Computed values

With LDA, we obtain for BaPb₂SrTe₄ in P2/m a CBM effective mass of 0.19 m_0.

Calculations on Au₅In in P2/m with PET-OMat-S (machine-learned potential) (remark: doubtful) yield a heat of formation of -0.10 eV per atom.

With r2SCAN, we obtain for AlInO₈W₂ in P3̄m1 (remark: doubtful) a hole effective mass (harmonic mean over directions) of 3.218 m_0.

With MACE-MPA-0 (machine-learned potential), we obtain for MgWN2 in P63/mmc (-1% biaxial strain in the (0001) plane) a volume per atom of 9.9 A^3/atom.

With rVV10, we obtain for Cr₂MoTe₆ in C2/m (on the lattice of V2MoTe6) (remark: doubtful) a near-Fermi-level density of states (DOS, window half-width ≈ 0.2 eV) of 0.596 states/eV per atom, a degree of spin polarisation around E_F of 12.12 % and a highest spin magnetic moment among all atomic sites of 2.370 μB.

With r2SCAN, we obtain for FeNi₂Ta in P4/mmm a heat of formation of -0.12 eV per atom.

Calculations on B₃Cr₅ in I4/mcm (+1.5% biaxial strain in the (001) plane) with optB86b-vdW yield a calculated energy gap of 0.00 eV. In the lab, unstrained B3Cr5 (I4/mcm) shows a band gap of 0 eV (metallic, no gap).

With AM05, we obtain for Ag₂F₃ in P4/mmm a calculated energy gap of 0.00 eV.